Formula & System & Theory & Remark & Highest occupied electronic level measured from that of the polar Pca2_1 film, with energies lined up at the anions [eV] & Lowest unoccupied level relative to that of the polar Pca21 film, aligned at the anions [eV] \\
\hline
tetragonal (P42/nmc) Hf0.5Zr0.5O2 with Ge on 6.25% of the cation sites & clamped to the polar phase's (001) plane at +2% biaxial strain, in its own lowest orientation, one quasi-random Hf15Zr15Ge2O64 cell & HSE06 on r²SCAN+rVV10 geometries & not checked against measurements; the tetragonal cell is distorted, and is tetragonal only on average & -0.05 & 0.17 \\